{"compound": "HCO(ads) on CO-precovered Ru(0001) with a CO areal density of 9.8 × 10^14 cm⁻²", "system": "cell cross-section 1.02 nm^2", "method": "rev-vdW-DF2", "remark": "this method missed its lab check on clean surfaces", "reaction energy to form it from the gases CH4, H2O and H2 [eV]": 1.31}
{"compound": "adsorbed MoON on β-phase Mo2N(001) with a mixed Mo–N termination", "method": "r2SCAN+rVV10//rev-vdW-DF2", "remark": "the same calculation in rev-vdW-DF2 missed its lab check", "reaction energy to form it from solid molybdenum and gaseous NH3, H2O and H2 [eV]": -0.30}
{"compound": "Al(CH2CHCH2)I adsorbed on Al/Ir-terminated IrAl(110)", "method": "rev-vdW-DF2", "remark": "this method missed its lab check", "reaction energy to form it from solid aluminum and gaseous CH4, HI and H2 [eV]": -0.54}
{"compound": "cyclo[CH(Si)CHCHCHCH] adsorbed on Mo/Si-terminated tetragonal MoSi2(110)", "method": "r2SCAN+rVV10//rev-vdW-DF2", "remark": "the same calculation in rev-vdW-DF2 missed its lab check", "reaction energy to form it from the gases SiH4, CH4 and H2 [eV]": 5.43}
{"compound": "an interstitial H2 molecule in amorphous In-Ga-Zn oxide (In:Ga:Zn = 2:3:1)", "system": "mean over sites beside voids, Fermi level at the conduction band minimum, against H2 gas", "method": "DD-PBE0", "remark": "a learned potential made the glass; not checked against measurements", "formation energy of intact H2 in charge state 0 [eV]": 0.25}
{"compound": "CH2N/W(110)", "method": "r2SCAN+rVV10//rev-vdW-DF2", "remark": "the same calculation in rev-vdW-DF2 missed its lab check", "reaction energy to form it from the gases CH4, NH3 and H2 [eV]": -0.25}
{"compound": "CCHCHCO adsorbed on Rh(211)", "method": "rev-vdW-DF2", "remark": "this method missed its lab check", "reaction energy to form it from the gases CH4, H2O and H2 [eV]": 3.97}
{"compound": "C2/Mo(110)", "method": "RPBE//rev-vdW-DF2", "remark": "the same calculation in rev-vdW-DF2 missed its lab check", "ΔE_form (ref. CH4(g) and H2(g)) [eV]": 2.20}
{"compound": "F occupying the oxygen site in amorphous 1:3:6 In-Ga-Zn oxide", "system": "O site, original bond lengths 1.83 Å (Ga) and 1.94, 1.94, 2.40 Å (Zn), Fermi energy at the CBM, relative to ½F2 and ½O2", "method": "DD-PBE0", "remark": "a learned potential made the glass; not checked against measurements; one site in one model", "charged-state formation energy (q = +1) [eV]": -0.05, "charged-state formation energy (q = -1) [eV]": 0.32}
{"compound": "TaCp(CO)2 adsorbed on N-terminated ε-TaN(10-11)", "method": "r2SCAN+rVV10//rev-vdW-DF2", "remark": "the same calculation in rev-vdW-DF2 missed its lab check", "reaction energy to form it from solid tantalum and gaseous CH4, H2O and H2 [eV]": 5.72}
{"compound": "CH3C(CH)N adsorbed on the Si-terminated CoSi2(111) surface", "method": "rev-vdW-DF2", "remark": "this method missed its lab check", "reaction energy to form it from the gases CH4, NH3 and H2 [eV]": 2.74}
{"compound": "Al(acac)I adsorbed on Al/Ni-terminated NiAl(110)", "system": "acac: acetylacetonate", "method": "RPBE//rev-vdW-DF2", "remark": "the same calculation in rev-vdW-DF2 missed its lab check; some starts fell apart, so it may be short-lived", "formation energy E_f with respect to solid aluminum and gaseous CH4, H2O, HI and H2 [eV]": 3.24}
{"compound": "Rh(C2H4)2Cp adsorbed on Si-terminated MnP-type RhSi(011) (axes b < a < c)", "method": "optB88-vdW//rev-vdW-DF2", "remark": "the same calculation in rev-vdW-DF2 missed its lab check", "formation energy (against Rh(C2H4)2Cp(g)) [eV]": -1.07, "formation energy relative to Rh(s), CH4(g) and H2(g) [eV]": 9.29}
{"compound": "interstitial Cl in amorphous InGaZnO4 of low density (5.53 g/cm³)", "system": "at a site where it rests at charge -1 as a chloride ion, with Cl bonded to Zn at 2.32 Å, Fermi level at the conduction band minimum, against ½Cl2", "method": "DD-PBE0", "remark": "a learned potential made the glass; not checked against measurements; one site in one model", "charged-state formation energy (q = -1) [eV]": -1.66}
{"compound": "Ru(CH2C(CH)CH2)(CO)3 adsorbed on Al-terminated RuAl(100)", "method": "rev-vdW-DF2", "remark": "this method missed its lab check", "reaction energy to form it from solid ruthenium and gaseous CH4, H2O and H2 [eV]": 7.63}
{"compound": "PH2 adsorbed on Si-terminated IrSi(011) (axes b < a < c)", "method": "RPBE//rev-vdW-DF2", "remark": "the same calculation in rev-vdW-DF2 missed its lab check", "ΔE_form (ref. PH3(g) and H2(g)) [eV]": -0.97}